Simulation summary

* Hf on Ru's site in amorphous Ru50Ta50, mean over sites: r2SCAN (remark: this method missed its lab check; a learned potential made the glass; only 2 sites gave a value; sites were chosen for an easy hop of the host's atom) activation energy of the vacancy hop relative to Ru's own (barrier difference less binding) -0.71 eV
* substitutional Ir on the Ru site in amorphous Ru$_{70}$Ta$_{30}$, mean of the per-site values: PBEsol on r2SCAN geometries (remark: the same calculation in r2SCAN missed its lab check; a learned potential made the glass; sites were chosen for an easy hop of the host's atom) activation energy of the vacancy hop relative to Ru's own (barrier difference less binding) -0.01 eV
* Rh on Ru's site in amorphous Ru80P20, mean over sites: r2SCAN (remark: this method missed its lab check; a learned potential made the glass; sites were chosen for an easy hop of the host's atom) activation energy of the vacancy hop relative to Ru's own (barrier difference less binding) -0.18 eV
* substitutional Sn on the Ru site in amorphous Ru$_{50}$Ta$_{50}$, mean of the per-site values: PBEsol on r2SCAN geometries (remark: the same calculation in r2SCAN missed its lab check; a learned potential made the glass; only 1 site gave a value; sites were chosen for an easy hop of the host's atom) activation energy of the vacancy hop relative to Ru's own (barrier difference less binding) -0.80 eV